Calculated properties

| Formula | Space group | Method | Remark | Effective mass of electrons [mₑ] |
|---|---|---|---|---|
| rhombohedral Zn5Se2Te3 | R3m, #160 | GGA-PBEsol | - | 0.08 |
| monoclinic rubidium potassium sulfide (Rb5K3S4) | Pm, #6 | optB88-vdW | - | 0.30 |
| monoclinic bismuth antimonate | Cm, #8 | r2SCAN+D3(BJ) | - | 1.26 |
| monoclinic aluminum gallium vanadium oxide (AlGaV2O8) | Cm, #8 | GGA-PBEsol | doubtful | 2.04 |
| tetragonal potassium lithium bismuth sulfide (KLi2BiS4) | I-42m, #121 | HSE06 hybrid DFT | - | 0.67 |
| rhombohedral indium aluminum nitride (In4AlN5) | R3m, #160 | r2SCAN+rVV10+SOC | doubtful: the gap is so narrow that the bands may be inverted | 0.05 |
| monoclinic NaZrAsO5 | C2/c, #15 | r2SCAN meta-GGA | - | 0.58 |
| ZnCN2 | R-3m | mBJ | - | 0.77 |
| rhombohedral calcium bismuth chloride (Ca2BiCl) | R-3m, #166 | optB88-vdW | - | 0.15 |
| Ba2ZrPdO6 | Fm-3m | mBEEF | doubtful | 0.38 |
| trigonal lead cadmium tin sulfide (PbCdSnS3) | P3m1, #156 | GGA-PBEsol | doubtful | 0.25 |
| Cs4LiI5 | R-3m | GGA-PBEsol | - | 0.33 |
| trigonal Pb2HgS2Se | P-3m1, #164 | HSE06 hybrid DFT | - | 0.21 |
| orthorhombic calcium zinc mercury fluoride (CaZnHgF6) | Imm2, #44 | r2SCAN+D4 | - | 0.50 |
| trigonal barium copper cadmium arsenide (Ba3Cu2Cd2As4) | P-3m1, #164 | r2SCAN meta-GGA | - | 0.53 |
| PdSnF6 | R-3m | GGA-PBEsol | - | 0.55 |